First-principles data

PBEsol run on Ti12AgIn3 [P4/mmm], neutral Ag-on-In antisite (site 2 of 2), 32-atom cell finished: density of states within about 0.4 eV of the Fermi level = 1.355 states/eV per atom
PBEsol run on Zr4Ti3Mn5V4 [I4mm] finished: volume = 15 Å³/atom
HSE06 run on Cs2CeCl6 [P-3m1], (0001) surface, 6.0 Å film finished: calculated band gap = 3.5 eV
MACE-MPA-0+D3(BJ) (machine-learned potential) run on rutile HfO2(001) slab, d_slab = 9.6 Å finished: surface energy = 2.1 J/m2
MACE-MPA-0 (machine-learned potential) run on HfTi4NbN6 [P3m1], bismuth replacing titanium (site 1 of 4), 1 in every 16 substituted finished: substitution energy = 8.9 eV
PBEsol run on IrCu2Al9 [P4/mmm], neutral Ir vacancy, 48-atom cell, from the pure elements finished: defect formation energy = 2.4 eV
r²SCAN run on Ag9Cu [P4/m] finished: density of states within about 0.2 eV of the Fermi level = 0.260 states/eV per atom
r²SCAN run on Ta2Co3Cu3 [Cm], (010) surface, 3.6 Å film finished: net moment = 0.3 μB/atom
PBEsol run on RhNi3Se8 [P-3m1] finished: density of states within about 0.4 eV of the Fermi level = 0.448 states/eV per atom
HSE06 run on In3GaPAs3 [Cm], (010) surface, 8.4 Å film finished: surface energy = 0.5 J/m2
optB86b-vdW run on RuRh2Pt(100) slab [I4/mmm], d_slab = 5.7 Å (remark: doubtful: it includes the strain energy of another functional's geometry) finished: surface energy = 2.9 J/m2
PBEsol run on Y2Zn6Ge3 [P-62m] finished: energy of formation = -0.4 eV/atom